crystal	symmetry	method	result
potassium magnesium cadmium arsenide KMg2Cd2As3	R-3m, No. 166	r2SCAN+rVV10	quadrupole coupling size (Mg) 7.42 MHz; highest NQR line (Mg) 2.23 MHz; field gradient Vzz (Cd) 18.0 ×10²¹ V/m²; field gradient's asymmetry (Cd) 0.00
strontium copper hafnium sulfide Sr2CuHfS5	Cmc21, No. 36	r²SCAN	quadrupole coupling size (Hf) 991 MHz; highest NQR line (Hf) 207 MHz
NaIn(PO4)F	C2/c, No. 15	HSE	calculated band gap 5.38 eV
copper iridium oxide CuIr2O6	P321, No. 150	r2SCAN+U	calculated band gap with spin-orbit coupling 0.00 eV